formula  space group  functional  remark  formation energy per atom [eV/atom]
HfZrC  Pmn21  BEEF-vdW  -  -0.63
Ag2KPO4  I-42m, No. 121  SevenNet-l3i5 (machine-learned potential)  -  -1.47
Sc8CuRuRh2  I4/mmm  DFT-r2SCAN  -  -0.50
WZn2MgAs4  I-42m, No. 121  DFT-r2SCAN  -  -0.10
CuRuMo6  Pm-3, No. 200  MACE-MPA-0 (machine-learned potential)  -  0.09
MgCaTe2  R-3m, No. 166  DFT (LDA)  -  -1.26
GaScY  P4/nmm, No. 129  vdW-DF-cx  -  -0.49
Ag2LaCa  Fm-3m, No. 225  DFT-HSE06  -  -0.30
Al4Ti2Hf  I4/mmm, No. 139  PET-MAD-S 1.6 (machine-learned potential)  -  -0.43
MoNbSSe3  P3m1, No. 156  LAK  doubtful: it includes the strain energy of another functional's geometry  -0.79
InCu5  C2/m, No. 12  DFT-HSE06  -  -0.02
Al3Ir2Ca  P4/mmm, No. 123  DFT-HSE06  -  -0.79